Simulation summary

- interstitial O near the interface of amorphous Hf0.5Zr0.5O2 on amorphous SiO2, 1.2 Å into the amorphous Hf0.5Zr0.5O2 from interface 1, bonded to 3 Zr at charge +1, bonded to 3 Zr at charge -2: TASK (remark: one site in one model; a metastable level in HSE06; includes a wider rearrangement of the stack; the defect moves or rebonds away from this site; not converged with the cell's size; the same calculation in HSE06 missed its lab check) ε(0/-1) − E$_{VBM}$, a-Hf$_{0.5}$Zr$_{0.5}$O$_2$ 1.09 eV